Calculated properties

We ran band alignment (HSE06, as a correction to r²SCAN+rVV10) on the (110) surface of TaBiLa$_{2}$O$_{7}$ (space group #63) (against: InP) (remark: about 0.9 eV more on a face of like energy; a learned potential puts a cut that couldn't be used 0.23 J/m² lower; the crystal distorts in a learned potential) and found that its barrier for holes from InP by HSE06 at the most stable face is -1.37 eV and its limiting barrier from InP by HSE06 is -1.37 eV. We ran band alignment (HSE06, as a correction to r²SCAN+rVV10) on the (0001) surface of AgLu$_{2}$NaO$_{4}$ (space group #164) (against: InP) (remark: about 2.9 eV more on a face of like energy) and found that its barrier for holes from InP by HSE06 at the most stable face is -2.91 eV and its limiting barrier from InP by HSE06 is -2.91 eV. When the (011) surface of lithium antimonate (space group #52) (against: InP) is calculated with band alignment (HSE06, as a correction to r²SCAN+rVV10) (remark: from the mean of two faces 1.9 eV apart; about 0.9 eV more on a face of like energy), the barrier for holes from InP by HSE06 at the most stable face is 2.35 eV.